Task: estimate the rev-vdW-DF2//r2SCAN+rVV10 result for the etch step *ZrBr + HBr(g) → *ZrBr-Br + H (on 1 O) (HBr splitting its H-Br bond; once the site has reacted with 1 HBr) on ZrO2(-111) (monoclinic phase, bare surface) (periodic surface cell, 1.33 nm² in area) (remark: not checked against measurements; a barrierless path may exist; a higher saddle may lie on the way; other bonds change too; the product isn't quite the equation's; the saddle covers only a later part of the step; the saddle covers only part of the step).
Answer: reverse barrier 0.54 eV

Q: What does r2SCAN+rVV10 give for the reaction MoCl4* → MoCl3* + Cl* (further dissociation; following MoCl5 → MoCl4* + Cl*; the grafted Mo is bonded to four W of the surface) on bare W(110) surface (slab model with a 1.13 nm² lateral cell) (remark: not checked against measurements; a structure isn't fully relaxed)?
A: The reverse barrier is 0.01 eV.

Q: What does rev-vdW-DF2//r2SCAN+rVV10 give for the ligand transfer O* + Hhfac → O-H* + hfac*, which hands hfac to a top Si atom (originally bonded to 4 O) on amorphous SiO2 with 1.4 free OH per nm² (periodic surface cell, 1.45 nm² in area) (remark: not checked against measurements; a higher saddle may lie on the way; one patch of a glass that a learned potential made; other bonds change too; the barrier may be largely the molecule's release from another site; the site is in a strained three-membered ring; the surface is metastable, as it has a lower form)?
A: The reverse barrier is 1.24 eV.

Task: estimate the ωB97M-V//r2SCAN+rVV10 result for the reaction Ge2H6(g) → GeH3* + GeH3* (dissociative adsorption; GeH3 goes to the Si atom and GeH3 to the Ge atom) at the two atoms of one dimer (bare Si and bare Ge) on otherwise hydrogen-covered silicon (001)-(2×1) surface (slab model with a 2.36 nm² lateral cell) (remark: r2SCAN+rVV10 missed its lab check on barriers; a lower path may exist; other bonds change too; the product isn't quite the equation's).
Answer: reverse barrier 1.53 eV

Q: What does HSE06-D3(BJ)//r2SCAN+rVV10 give for the ligand transfer F* + HCl → Cl* + HF, which hands Cl to a top Ga atom (originally bonded to 3 F and 2 O) on fluorinated β-Ga2O3(010) with 11.6 F/nm² (periodic surface cell, 1.37 nm² in area) (remark: r2SCAN+rVV10 missed its lab check on barriers; a higher saddle may lie on the way; the saddle covers only a later part of the step; the saddle covers only part of the step; the saddle may be that of another motion; the surface is metastable, as it has a lower form)?
A: The energy barrier of the back reaction from the adsorbed products is 0.77 eV.

Task: estimate the HSE06 hybrid DFT result for a Si dangling bond (backed by two Si and one O) near the interface of HfO2 on Si(001) (0.6 Å into the Si from interface 2, the lower (001) face of Si against HfO2, total charge +1, reaction: Si-H → bare Si + H in a nearby bond) (remark: one path at one site in one model; this method missed its lab check).
Answer: reverse barrier 0.58 eV

Q: What does r2SCAN meta-GGA give for an Si2=N• dangling bond near the Si3N4/polar GaN interfaces (2.4 Å into the amorphous Si3N4 from interface 2, the N face, (000-1), of GaN against Si3N4, total charge 0, reaction: N-H + H′2 → N-H′ + HH′) (remark: one path at one site in one model; an end point may not be fully relaxed; more than one step, with one saddle converged; not checked against measurements)?
A: The reverse barrier is 1.14 eV.

Q: What does LC-ωPBE give for a threefold-coordinated Ga atom with one dangling bond and three N neighbours, near the interface between Al2O3 and Al0.25Ga0.75N(0001) (0.9 Å into the Al0.25Ga0.75N from interface 1, the Ga face, (0001), of Al0.25Ga0.75N against Al2O3, total charge 0, reaction: Ga• + H2O → Ga-OH + H) (remark: one path at one site in one model; the released atom ends up bonded, not free; not checked against measurements)?
A: The reverse barrier is 0.56 eV.